formula; case; theory; remark; result
chlorine-covered silicon (001) 2×1 surface; "reaction AsH3(g) + Cl* → AsH2* + HCl(g) (exchange with a surface group; the two bonds swap partners) at a surface Ge atom next to Ge, lateral cell area of 2.36 nm²"; ωB97M-V//r2SCAN+rVV10 with a CCSD(T) cluster correction; not checked against measurements; "adsorption energy before reaction (negative if bound) -0.15 eV; reaction energy (from the separated reactants to the separated products) -0.14 eV; reaction energy (from the separated reactants to the adsorbed products, before desorption) 0.03 eV"
the gas-phase dissociative ionization e⁻ + Sn(O)H → SnH⁺ + O + 2 e⁻; -; CCSD(T)//ωB97X-D3(BJ); not checked against measurements; thermochemical threshold energy at 0 K 10.86 eV
neutral Nb atom interacting with a neutral I atom in vacuum; lowest-lying electronic state obtained; scalar-relativistic r2SCAN; -; "highest occupied orbital energy (0.35 Å apart) -5.20 eV; highest occupied orbital energy (0.4 Å apart) -4.48 eV; highest occupied orbital energy (0.45 Å apart) -4.58 eV; highest occupied orbital energy (0.5 Å apart) -3.75 eV; highest occupied orbital energy (0.6 Å apart) -2.62 eV; highest occupied orbital energy (0.7 Å apart) -3.75 eV"
hexagonal ZnO (P63mc) with Nb substituting for 6.25% of the Zn atoms (2.6×10²¹ cm⁻³); ordered array of charge-neutral dopants, undoped r2SCAN cell parameters, dopant point group 3m; r2SCAN; not checked against measurements; "mean nearest-neighbor distance of Nb 2.052 Å; shortest nearest-neighbor distance of Nb 2.016 Å; longest nearest-neighbor distance of Nb 2.159 Å; displacement of Nb from the lattice site 0.35 Å; magnetic moment per dopant 2.04 μB; mean nearest-neighbor distance of the replaced atom in the undoped host 1.973 Å"
bare W(110) surface; "MoO2Cl2 adsorbed on a full inhibitor layer of (dimethylamino)trimethylsilane (bound by SiMe3(NMe2) → SiC5H14N* + ½ H2; 2.0 per nm²), less one molecule per cell,, slab cell with a surface area of 1.48 nm²"; r2SCAN+rVV10; "not checked against measurements; the adsorbed precursor has a lower state, perhaps behind a barrier"; molecular adsorption energy (negative if bound) -5.13 eV
a-InGaZnO4 functionalized with OH at 6.9 groups/nm²; Si atom (bonded to H and 3 N, and to O of the surface) of intact adsorbed SiH(NMe2)3, coverage 0.86 × 10¹⁴ cm⁻²; r2SCAN+rVV10; "one small patch, and a learned potential made the glass; the surface is metastable, as it has a lower form; at best metastable, as a reacted form is lower"; "bond length Si-H 1.49 Å; shortest bond length Si-N 1.77 Å; longest bond length Si-N 1.89 Å; bond length Si-O (to the surface) 1.92 Å; height above the adsorbate-free surface's top heavy atom 0.5 Å"
Mg-Zr codoped zincblende AlN with 16.7% and 16.7% of the cations replaced, respectively; zero stress, one Al32Mg8Zr8N48 special quasirandom structure (SQS); r2SCAN+rVV10; -; volume per cation site 23.11 Å³
protolytic elimination of HI from TiI4 + CH3OH to form Ti(CH3O)I3 in the gas phase; -; ωB97M-V//ωB97X-D3(BJ); this method missed its lab check on activation energies; activation enthalpy at 298 K (from separated reactants, singlet path) 21.9 kJ/mol